Calculated properties

decomposition of surface-bound Mo(C6H6) to Mo* and C6H6* on Si-terminated Mo3Si (110)
functional: harmonic transition-state theory on optB88-vdW//rev-vdW-DF2
remark: the same calculation in rev-vdW-DF2 missed its lab check on barriers; a much lower path may exist; DFT didn't follow the whole path
log10 kf(200 °C) in s⁻¹: -14.0
log10 kf(300 °C) in s⁻¹: -9.5
log10 kf(400 °C) in s⁻¹: -6.4
log10 of the reverse rate coefficient in s⁻¹ per surface site at 300 °C, for unit coverages of the reacting species: 3.4

electron ionization of gaseous Fe(PF3)3 with neutral loss of Fe(PF3)2 to leave PF3⁺ and 2 free electrons
functional: B2GP-PLYP-D3(BJ)//ωB97X-D3(BJ)
remark: not checked against measurements; spin-contaminated
thermochemical reaction threshold ΔE(0 K): 12.99 eV

non-crystalline InGaZnO4 formed by cooling at 3 kelvin per picosecond, In atom (bonded to 6 O; 2.61 Å from the defect) at interstitial H (charge +1; as a hydroxyl; nearest metals Zn at 2.3 Å, Ga at 2.4 Å, Zn at 2.4 Å, In at 2.6 Å and Zn at 2.7 Å)
functional: DFT-r2SCAN
remark: not checked against measurements; a learned potential made the glass; without the cell's charged background, about 0.2 eV higher per unit of positive charge; with the core hole its sign may differ
initial-state indium 1s core-electron binding energy minus its mean value in the film without defects: -0.06 eV
In 1s binding energy shift in the initial-state approximation, relative to the same atom without the defect: 0.18 eV

Si dangling bond with three Si back-bonds in the near-interface region of Si(001) covered by HfO2, 0.7 Å into the Si from interface 2, the lower (001) face of Si against HfO2, total charge 0, reaction: Si• + H2 → Si-H + H
functional: DFT-r2SCAN
remark: one path at one site in one model; the released atom ends up bonded, not free; the same calculation in HSE06 missed its lab check
activation energy of the forward reaction: 0.88 eV
reverse barrier: 0.94 eV
reaction energy, ΔE: -0.06 eV